First-principles data

compound  space group  system  theory  remark  result
Al(111) (clean surface)  -  surface Al atom (bonded to 9 Al, and to Pt of the adsorbate; 0.2 Å above the adsorbate-free surface's top heavy atom) beside reacted Pt(MeCp)Me3 (split into C3H9Pt (on Al) and C6H7 (on Al)), 0.91 nm⁻² coverage  r2SCAN on r2SCAN+rVV10 geometries  other products may be lower  Bader charge on Al in the ground state 0.77 e; Bader atomic charge q(Al) in the core-hole final state, hole charge counted -0.53 e
Ru(0001) surface with a 1/4 ML p(2×2) oxygen adlayer in hcp hollow sites  -  C atom (bonded to 3 H and Si; one of 3 alike) of intact adsorbed SiMe3(OH), 0.99 nm⁻² coverage  r2SCAN ΔSCF on r2SCAN+rVV10 geometries  its lab check passed, but had no case like this; the hole is probably overscreened in this small cell  C 1s binding energy (referenced to the Fermi level, calibrated to one measured line) 284.02 eV
W(110) (clean surface)  -  C atom (bonded to 2 H and 2 C) of intact adsorbed butanal, 0.88 nm⁻² coverage  RPBE ΔSCF on r2SCAN+rVV10 geometries  its lab check passed, but had no case like this  C 1s binding energy (referenced to the Fermi level, calibrated to one measured line) 285.06 eV
amorphous InGaZnO$_4$ with 6.9 OH/nm²  -  band of the rock of SiH2 bonded to two O (mixed with the skeletal bend at SiH2 bonded to two O; one mode per cell) at the reacting site after the step O-SiH2(NEt2)* + H2O → O-SiH2(OH)* + HNEt2 (earlier: SiH2(NEt2)2 binds at O-H and loses NEt2 as HNEt2), 1.2 nm² surface cell  rev-vdW-DF2  such values missed their lab check in r2SCAN+rVV10; one small patch, and a learned potential made the glass; the product may have lower forms  harmonic vibrational wavenumber ν̃ 709 cm⁻¹
hydroxyl-terminated α-Al$_2$O$_3$(0001) (15.3 μ-OH/nm²)  -  band of the C-C stretch of CH2 bonded to C and Si (mixed with the rock of CH3 bonded to C; the higher in wavenumber of 2 such; one mode per cell) at the reacting site after the step O-H* + Si(nPr)Cl3 → O-Si(nPr)Cl2* + HCl, 1.4 nm² surface cell  r2SCAN+rVV10  such values missed their lab check in r2SCAN+rVV10; the product may have lower forms  harmonic vibrational wavenumber ν̃ 1088 cm⁻¹
interstitial Al at the Σ5 (310)[001] symmetric tilt grain boundary in rock-salt TiN  -  areal solute density 1/0.57 nm⁻²  RPBE  not checked against measurements  segregation energy at the most stable site, relative to an interstitial site in bulk TiN (negative = favourable) -6.16 eV
monoclinic gallia  -  Br-for-O substitution (BrO), charge +2, spin 1/2, on the O site with 3 Ga at a mean 1.91 Å, about C1 symmetry, nucleus: O with 3 Ga at 1.93 to 2.16 Å, with the most spin  r2SCAN on HSE06 geometries  this charge is never the stable one; in a test radical the isotropic part was over 25% off the all-electron value  isotropic hyperfine interaction with the oxygen-17 nucleus -96.7 MHz; electron–nuclear dipolar coupling constant T for ¹⁷O (A∥ = A$_{iso}$ + 2T) -90.8 MHz
zinc(II) oxide  -  Mn-for-Zn substitution (MnZn), charge state +1, 4 unpaired electrons, free-carrier scattering neglected, defect concentration 1 × 10²⁰ cm⁻³  PBEsol (partly with r2SCAN force constants) + T-matrix and Boltzmann transport  the same calculation in r2SCAN missed its lab check on dopants that give free carriers; leaves out scattering by the defect's spin or reorientation; from a small supercell, whose images affect the defect strongly; sensitive to a small gap between the defect's levels  mean rate of pure mass-difference scattering of phonons by defects at 1.5 THz 0.026 ns⁻¹; mean rate of pure mass-difference scattering of phonons by defects at 2 THz 0.094 ns⁻¹; mean rate of pure mass-difference scattering of phonons by defects at 3 THz 1.3 ns⁻¹; mean rate of pure mass-difference scattering of phonons by defects at 4 THz 2.4 ns⁻¹
As$_2$Se$_3$ in non-crystalline form  -  one Ar atom, most stable site in a single supercell, center 2.79 Å from the nearest unperturbed host atom, shortest guest–host distance d(Ar–Se) = 3.57 Å, static  r2SCAN+rVV10  a learned potential made the glass  argon partial charge from Bader analysis -0.03 e; max. atomic displ. (host atoms) 2.74 Å; strain energy stored in the glass 0.09 eV; strain energy still stored in the matrix after removal of the gas species 0.07 eV
adsorbed NiCl on NiSi(111) (mixed Ni/Si termination, H precoverage 2.6 nm⁻²)  -  supercell area of 1.16 nm²  rev-vdW-DF2  the layer rearranges into a higher form than its reference, and a lower one may exist  net QTAIM charge on the adsorbate -0.80 e; work function shift upon adsorption 0.06 eV; highest unscaled harmonic adsorbate frequency ω$_{max}$ 288 cm⁻¹
a-GaZnO (Ga:Zn = 1:2)  -  Ga atom (with a share of the trapped electrons; neighbours O at 1.87, 1.89 and 1.93 Å; nearest metal Zn at 2.43 Å; 4.1 Å from the defect) at interstitial H (charge -1; as a hydroxyl; nearest metals Ga at 2.3 Å, Zn at 2.4 Å, Zn at 2.6 Å, Zn at 2.7 Å and Zn at 3.0 Å)  HSE06 on r2SCAN geometries  such values missed their lab check; a learned potential made the glass; metals trap two of the electrons, and in HSE06 such forms are almost never as stable as charge +1; includes a lasting rearrangement of the glass  nuclear quadrupole coupling constant C_Q of ⁷¹Ga -16.5 MHz; electric-field-gradient (EFG) asymmetry η 0.79
Ca-doped wurtzite Zn$_{0.67}$Mg$_{0.33}$O with Ca on 16.7% of cation sites  -  no applied stress, one quasirandom Zn$_{24}$Mg$_{16}$Ca$_8$O$_{48}$ supercell, lowest-energy route found for polarity inversion of 48 f.u., path unconstrained  HSE06 on r2SCAN+rVV10 geometries  -  calculated band gap E$_g$ (at the transition state) 3.59 eV
elementary step SiH$_3$Cl* → SiH$_2$Cl* + H* on TaSi$_2$(10$\bar{1}$2) (Si termination) with CH$_3$ pre-adsorbed at 7.9 per nm²  -  supercell area of 1.53 nm²  harmonic transition-state theory on RPBE//rev-vdW-DF2  the surface itself rearranges; an adsorbed state may be short-lived; it may split as it lands; the layer has a lower arrangement that the search missed; the reactant is unbound in this method, so this means little  log10 k$_{fwd}$ (s⁻¹) at 200 °C 12.6; log10 k$_{fwd}$ (s⁻¹) at 300 °C 12.7; log10 k$_{fwd}$ (s⁻¹) at 400 °C 12.8
InAlP$_2$  P$\bar{4}$m2, #115  Nb-for-In substitution (NbIn)  HSE  -  Nb–P nearest-neighbour bond length for charge -1 2.48 Å; off-centre displacement of the Nb atom at charge -1 0.03 Å
β-Si$_3$N$_4$(10$\bar{1}$0) surface bearing 4.5 NH$_2$ and 4.5 NH per nm², with 4.5 HCl per nm² adsorbed  -  1.32 nm² supercell  rev-vdW-DF2//r2SCAN+rVV10  -  vacuum level shift relative to the unmodified surface, referenced to the electrostatic potential deep in the slab 1.03 eV
C dangling bond (backed by three Si, a C adatom over a second-layer C) with added F near the interface of SiO2 on the polar faces of 4H-SiC (model 2)  -  depth 0.4 Å from interface 1 into amorphous SiO$_2$, 4H-SiC Si face (0001)  r²SCAN  one site in one model; shallow levels aren't counted; a lower structure may be missing  charge state stable throughout the bandgap of 4H-SiC 0.00 e
monoclinic ZrO2  P21/c  Se on O's site, on the O site with 4 Zr neighbours at a mean 2.21 Å, net spin 0 μB at charge +6 and 1 μB at charge +5, in a metastable form at charge +6  DD-r2SCAN  it has rearranged away from the named sites; one charge is never the lowest (negative U); an unsure charge correction; one vibration describes it poorly; such values missed their lab check  Huang–Rhys factor S for relaxation in charge state +6 from the geometry of charge state +5 73; effective vibrational energy ħΩ of the charge +6 state along the +6/+5 configuration coordinate 25 meV; Huang–Rhys factor S for relaxation in charge state +5 from the geometry of charge state +6 150; effective vibrational energy ħΩ of the charge +5 state along the +6/+5 configuration coordinate 20 meV
zinc telluride  -  Gd-for-Zn substitution (GdZn), chemical potentials referenced to the elemental phases  HSE  the guest's 4f shell is frozen; not checked against measurements  E$_{form}$ (E$_F$ at midgap) -0.45 eV; most stable charge state with the Fermi level at midgap 1 e; defect formation energy of the +1 charge state for E$_F$ at the valence band edge -1.61 eV; defect formation energy of the 0 charge state for E$_F$ at the valence band edge 0.30 eV; defect formation energy of the -1 charge state for E$_F$ at the valence band edge 2.53 eV
amorphous In-Ga-Zn oxide (In:Ga:Zn = 1:1:4)  -  O atom (bonded to 1 In and 3 Zn at 1.91 to 2.25 Å), defect-free, quenched sample 5  HSE06 on r2SCAN geometries  such values missed their lab check; a learned potential made the glass  ¹⁷O quadrupolar coupling constant C_Q 3.93 MHz
short-circuited Hf/wz-Ga$_{0.67}$Sc$_{0.33}$N/Hf heterostructure with all layers (0001)-oriented  -  8 cation monolayers, zigzag-chain minority-cation order, hcp Hf epitaxially strained to the film, single-domain state  r2SCAN+rVV10  not checked against measurements; an interface reacted  normal component of the zero-field polarization for the geometry of the film's central layers, measured from the centrosymmetric layered hexagonal structure 117.6 μC cm⁻²; through-thickness strain in the middle of the film relative to bulk strained to the same in-plane lattice 0.0 %
the aqueous cleavage of the Si-O bond of SiF3-OTi(OH)3 (a cluster model of a silicate of Ti) by OH⁻  -  3 further explicit waters, etchant at 1 mol/L, associative path  r2SCAN-D4/SMD//B3LYP-D4  this method missed its lab check; the change with temperature is unreliable; the metal has fewer neighbors than in many solids, so may react far more easily than its film; the metal may hold too few waters; forms with a further bridge, which can be much lower, were left out  log₁₀(k$_{TST}$/s⁻¹) per bond (80 °C, [etchant] = 1 M) 3.8
bare (100) surface of MgO  -  ordered monolayer of the alcohol C8H18O (R-OH → RO* + H*, R = octyl, H* on a surface anion), packing density 3.25 molecules/nm², 2 per supercell  rev-vdW-DF2  this kind of calculation missed its lab check; such tilts were far too large; protons moved, so the layer isn't quite the equation's product  tail tilt ⟨θ⟩ from the surface normal 55 deg
Ni$_3$Sn$_4$  C2/m, #12  monocrystalline with (101) top facet, current flow along [010], zero surface specularity  r2SCAN + a Boltzmann size-effect model  not checked against measurements; its bulk resistivity comes from a calculation that missed its lab check  thin-film resistivity at 295 K and 5 nm thickness 16.5 uOhm cm; thin-film resistivity at 295 K and 10 nm thickness 13.0 uOhm cm; thin-film resistivity at 295 K and 20 nm thickness 11.1 uOhm cm
molybdenum disilicide  I4/mmm, #139  Cr-for-Si substitution (CrSi)  optB86b-vdW on r2SCAN geometries  not checked against measurements; may not be converged with the cell's size  solution energy of Cr relative to bulk Cr and bulk Si 2.43 eV
Si$_{0.5}$Ge$_{0.5}$(100)(2×1) with two H per dimer (one on each atom)  -  etch step (*Ge)2(*SiH)Ge• + CCl4(g) → (*Ge)2(*SiH)GeCl + CCl3(g) (the dangling bond taking Cl from CCl4), cell area 1.22 nm²  transition-state theory on rev-vdW-DF2//r2SCAN+rVV10  r2SCAN+rVV10 missed its lab check on barriers; one random arrangement of the alloy; semilocal DFT tends to lower or remove radicals' barriers  log base 10 of the number of barrier crossings per second per open site from the gas at 600 °C and 1 Torr 4.2
reaction NH* → H* + N* on Al/Ni-terminated NiAl(110) precovered with 7.5 Al(CH3) per nm²  -  supercell area of 0.94 nm²  r2SCAN+rVV10//rev-vdW-DF2  the same calculation in rev-vdW-DF2 missed its lab check on clean surfaces' barriers; an adsorbed state may be short-lived; the barrier may be too high, as the path starts above the reactants' lowest state; the surface itself rearranges; the layer rearranges into a higher form than its reference, and a lower one may exist  intrinsic activation energy of the surface step, from the adsorbed reactant 3.05 eV
InAs(001)-β2(2×4), clean  -  reaction HCl(g) → Cl* + H* (dissociative adsorption) at the two atoms of one dimer (bare As and bare As), top dimer, 2.96 nm² surface cell  HSE06-D3(BJ)//r2SCAN+rVV10  not checked against measurements  ΔE$_{ads}$ before reaction (negative if bound) -0.38 eV; E(product) − E(separated reactants) 0.51 eV
gas-phase dissociative ionization e⁻ + SnMe3(O2CH) → SnMe3⁺ + O2CH + 2 e⁻  -  -  CCSD(T)//ωB97X-D3(BJ)  not checked against measurements  minimum energy thermochemically required for the reaction at 0 K 10.81 eV
amorphous Ga-Zn oxide (Ga:Zn = 1:1)  -  Zn atom (bonded to 4 O; 3.64 Å from the defect) at interstitial H (charge +1; as a hydroxyl; nearest metals Ga at 2.4 Å, Ga at 2.4 Å, Zn at 2.5 Å, Zn at 2.6 Å and Zn at 2.9 Å)  HSE06 on r2SCAN geometries  such values missed their lab check; a learned potential made the glass  electric quadrupole interaction constant C_Q(⁶⁷Zn) 33.4 MHz
the reaction Al(C2H5)(EtCp)* → Al(EtCp)* + C2H5* on Al-terminated Ni2Al3(10-11)  -  -  harmonic transition-state theory on rev-vdW-DF2  this method missed its lab check on barriers; the barrier may be too low, as DFT didn't follow the whole path; the barrier may be far too high, as the path may not begin at the reactant's lowest pose  log10(k$_{rev}$/s⁻¹) at 300 °C, per site at unit coverages 5.8
wet-etch step in which H$_3$PO$_4$ in water breaks the Hf-O bond of the HfO$_2$ cluster model Hf(OH)$_3$-OHf(OH)$_3$  -  with 3 more explicit water molecules and 1 mol dm⁻³ etchant, entering group attaches to the metal first, not the most favourable route found  LC-ωPBE-D3(BJ)/SMD//B3LYP-D4  this method missed its lab check; the metal has fewer neighbors than in many solids, so may react far more easily than its film; the metal may hold too few waters; ωB97M-V's barriers on metals are below measured ones; forms with a further bridge, which can be much lower, were left out  activation free energy at 25 °C (largest rise from the reactants or any earlier minimum) 65.6 kJ/mol
Ga$_7$AlAs$_8$  F$\bar{4}$3m, #216  Si interstitial ($\mathrm{Si_{i}}$), alloy with ordered site occupancies  r²SCAN  -  Si–Ga nearest-neighbour bond length for charge +2 2.63 Å; Si–Ga nearest-neighbour bond length for charge 0 2.26 Å